Calculated properties

formula	case	method	remark	result
adsorbed oxygen atom on a molybdenum (110) surface already bearing 2.3 acetylacetonate groups per square nanometer	1.75 nm² cell, acac: acetylacetonate	rev-vdW-DF2	the layer has a lower arrangement that the search missed	net Bader charge on the adsorbate -1.09 e; work function change on adsorption -0.06 eV; highest harmonic wavenumber of the adsorbate 489 cm-1
HCl adsorbed on silicon-terminated NiSi₂(111) after deposition of 10.4 at./nm² of silicon	simulation cell of 1.15 nm² in the surface plane	rev-vdW-DF2	-	net Bader charge on the adsorbate -0.16 e; work function change on adsorption 0.24 eV; highest harmonic wavenumber of the adsorbate 1831 cm-1
Al(CH₃)₂ on Al/Ni-terminated NiAl(110) with 22.4 preadsorbed Ni atoms per nm²	simulation cell of 0.94 nm² in the surface plane	rev-vdW-DF2	an adsorbed state may be short-lived	net Bader charge on the adsorbate 0.89 e; work function change on adsorption -0.52 eV; highest harmonic wavenumber of the adsorbate 3025 cm-1
CO2 adsorbed on hydroxylated β-Ga2O3(010), with 5.8 terminal OH and 5.8 bridging OH per nm²	coverage 0.73 per nm², intact	r2SCAN+rVV10	-	net Bader charge on the adsorbate -0.02 e; vacuum level shift on adsorption 0.00 eV